ZrSSe (space group P6_3mc), Se_i^{0}, simulation box of 24 atoms
functional: PBE+D3(BJ)
density of states within about 0.4 eV of the Fermi energy: 0.347 states/eV per atom

YCoGa5 (space group P4/mmm), Ni_Co, 1 out of 4
functional: r2SCAN+rVV10
density of states within about 0.4 eV of the Fermi energy: 0.297 states/eV per atom

Si2CGe (space group P3m1)
functional: DFT-LDA
density of states within about 0.4 eV of the Fermi energy: 0.221 states/eV per atom

4H hexagonal silver, In_Ag (site 1 of 2), 1 out of 36
functional: DFT-LDA
remark: doubtful
density of states within about 0.4 eV of the Fermi energy: 0.235 states/eV per atom

TiNbGe2Si2 (space group C2), W_Nb, 25% W-doped
functional: PW91
density of states within about 0.4 eV of the Fermi energy: 0.344 states/eV per atom

Ir2RhCo9 (space group P-62m)
functional: RPBE
density of states within about 0.4 eV of the Fermi energy: 1.100 states/eV per atom
near-EF spin polarization: -31.24 %
maximum atom-resolved spin moment: 1.816 μ_B

TlBPAs (space group R3m)
functional: PBE+D3(BJ)
density of states within about 0.4 eV of the Fermi energy: 0.162 states/eV per atom

B2 TiRu (space group Pm-3m), neutral Ti-on-Ru antisite, 32-atom cell
functional: GGA-PBE
density of states within about 0.4 eV of the Fermi energy: 0.483 states/eV per atom